DFT results

compound; space group; functional; result
SrLa2Ir9; R-3m; r2SCAN meta-GGA; EFG tensor eigenvalue Vzz for La 2.00 ×10²¹ V/m²
CrMnPt2; Pmmm, no. 47; r2SCAN meta-GGA; "EFG tensor eigenvalue Vzz for Pt 7.37 ×10²¹ V/m²; asymmetry parameter η of the Pt EFG tensor 0.07"
PtZn3; Pmmn, no. 59; r2SCAN meta-GGA; "EFG tensor eigenvalue Vzz for Pt 5.32 ×10²¹ V/m²; asymmetry parameter η of the Pt EFG tensor 0.77"
Pd3Pt4Ge; I4/mmm, no. 139; r2SCAN meta-GGA; "EFG tensor eigenvalue Vzz for Pt -7.49 ×10²¹ V/m²; asymmetry parameter η of the Pt EFG tensor 0.02"
Rb5AuBr4; I4/mmm, no. 139; r2SCAN+rVV10; "EFG tensor eigenvalue Vzz for Au 0.03 ×10²¹ V/m²; asymmetry parameter η of the Au EFG tensor 0.00; Au quadrupolar coupling constant CQ (absolute value) 0.396 MHz; highest Au NQR frequency 0.198 MHz"
Y3Mg3Pt2Ag; P-62m, no. 189; r2SCAN meta-GGA; "EFG tensor eigenvalue Vzz for Pt 21.0 ×10²¹ V/m²; asymmetry parameter η of the Pt EFG tensor 0.00"
NiIrGe2; Pmc21, no. 26; r2SCAN meta-GGA; "EFG tensor eigenvalue Vzz for Ir 13.5 ×10²¹ V/m²; asymmetry parameter η of the Ir EFG tensor 0.82"
NiPd4Au3; I4/mmm, no. 139; r2SCAN meta-GGA; "EFG tensor eigenvalue Vzz for Ni 2.03 ×10²¹ V/m²; asymmetry parameter η of the Ni EFG tensor 0.18; Ni quadrupolar coupling constant CQ (absolute value) 7.95 MHz; highest Ni NQR frequency 4.00 MHz; EFG tensor eigenvalue Vzz for Pd 2.34 ×10²¹ V/m²; asymmetry parameter η of the Pd EFG tensor 0.59"
Pt2B; Pnnm, no. 58; r2SCAN meta-GGA; "EFG tensor eigenvalue Vzz for Pt -15.0 ×10²¹ V/m²; asymmetry parameter η of the Pt EFG tensor 0.37"
Zr3Ir2CuGa2Al; Amm2, no. 38; r2SCAN meta-GGA; "EFG tensor eigenvalue Vzz for Ir 40.5 ×10²¹ V/m²; asymmetry parameter η of the Ir EFG tensor 0.20; Ir quadrupolar coupling constant CQ (absolute value) 798 MHz; highest Ir NQR frequency 402 MHz"
Ba3Ir2NbO9; P63/mmc; r2SCAN meta-GGA; "EFG tensor eigenvalue Vzz for Ir 22.2 ×10²¹ V/m²; asymmetry parameter η of the Ir EFG tensor 0.03; Ir quadrupolar coupling constant CQ (absolute value) 439 MHz; highest Ir NQR frequency 219 MHz"
BaAgIrF6; P312; r2SCAN meta-GGA; "EFG tensor eigenvalue Vzz for Ir -2.06 ×10²¹ V/m²; asymmetry parameter η of the Ir EFG tensor 0.00; Ir quadrupolar coupling constant CQ (absolute value) 40.6 MHz; highest Ir NQR frequency 20.3 MHz"